First-principles data

- Tl2SrO2 (R-3m): r2SCAN+rVV10 volume per atom 20.5 Å^3/atom
- monoclinic HfO2 (P21/c), Si on Hf's site next to W on Hf's site: PBE0 complex binding energy (Si_Hf (q = +1) + W_Hf (q = +2) ⇌ (Si_Hf-W_Hf) (q = +3), > 0 is attractive) 0.33 eV, complex binding energy (Si_Hf (q = 0) + W_Hf (q = +2) ⇌ (Si_Hf-W_Hf) (q = +2), > 0 is attractive) 0.81 eV, complex binding energy (Si_Hf (q = 0) + W_Hf (q = +1) ⇌ (Si_Hf-W_Hf) (q = +1), > 0 is attractive) 0.44 eV, complex binding energy (Si_Hf (q = 0) + W_Hf (q = 0) ⇌ (Si_Hf-W_Hf) (q = 0), > 0 is attractive) 0.05 eV, complex binding energy (Si_Hf (q = -1) + W_Hf (q = 0) ⇌ (Si_Hf-W_Hf) (q = -1), > 0 is attractive) 0.03 eV, complex binding energy (Si_Hf (q = -1) + W_Hf (q = -1) ⇌ (Si_Hf-W_Hf) (q = -2), > 0 is attractive) 0.03 eV
- Sr2P2S6 (P21/c), point defect F_S, 4e (0.09, 0.2, 0.94), under optimal growth conditions for forming this defect: r2SCAN with HSE06 band edges (remark: further charges may be stable) defect formation energy E^f for a mid-gap Fermi level 1.34 eV
- Sb(SeO3)2 (R3): r2SCAN+rVV10 volume per atom 14.9 Å^3/atom